At the HSE06-D3(BJ)//r2SCAN+rVV10 level, the etch step (*O)3Si(NH2) + HF(g) + H2O(g) → (*O)2SiF(NH2) + *OH + H2O(g) (HF breaking the Si-O back bond, with H2O as the proton's relay) on hydroxylated (101) face of α-cristobalite (SiO$_{2}$) bearing 4.9 Q³ silanols per nm² (simulation cell of 1.63 nm²) (remark: r2SCAN+rVV10 missed its lab check on barriers; a better way to the gas may need less) shows a maximum energy increase from any state to any later state along the reaction path, counting desorption of 1.57 eV.

According to DFT-r2SCAN, an O atom (bonded to 3 Ga; 2.81 Å from the defect) at interstitial H (charge -1; as H on metal; nearest metals Ga at 1.5 Å, Ga at 3.6 Å, Ga at 3.6 Å and Zn at 3.9 Å) in underdense amorphous InGaZnO$_{4}$ of density 4.75 g/cm³ (remark: such values missed their lab check; a learned potential made the glass; usually not the lowest form at this charge) has a ¹⁷O C_Q of 5.56 MHz and an asymmetry parameter η of the electric field gradient tensor of 0.47.